Simulation summary

We ran DFT-r2SCAN on MAX-phase Ti<sub>2</sub>GaN and found that its resistivity times mean free path along worst axis is 16.1 ×10⁻¹⁶ Ω m². When HfZr5Zn4 [P4/mmm] is calculated with DFT-r2SCAN, the resistivity times mean free path along worst axis is 88.4 ×10⁻¹⁶ Ω m².